First-principles data

Q: What does LDA give for Zr2SSe2Te (space group Pm) (+0.8% uniaxial strain along [001])?
A: The N(E) within ~0.2 eV of E_F is 0.165 states/eV per atom, the E(ε) − E(0) is 0.507 meV atom⁻¹ and the σ (uniaxial, tension positive) is 0.799 GPa.

Q: What does SCAN give for Cu2Al3 (space group P-3m1)?
A: The N(E) within ~0.2 eV of E_F is 0.225 states/eV per atom.

Q: What does r2SCAN give for Hf2AlN (space group R-3m)?
A: The N(E) within ~0.2 eV of E_F is 0.327 states/eV per atom, the mean carrier speed at the Fermi energy is 5.494 10⁵ m/s, the direction-averaged Drude plasma frequency is 4.447 eV, the unscreened plasma energy in the basal plane is 4.469 eV, the c-axis Drude plasma frequency is 4.402 eV and the (ρλ)_avg over directions is 16.11 10⁻¹⁶ Ω m².

Q: What does LDA+SOC give for MnZnSe2 (space group R-3m) (remark: not the ground state)?
A: The N(E) within ~0.2 eV of E_F is 0.649 states/eV per atom, the highest spin moment of any atom is 3.937 Bohr magnetons and the maximum on-site orbital magnetic moment (absolute value) is 0.029 Bohr magnetons.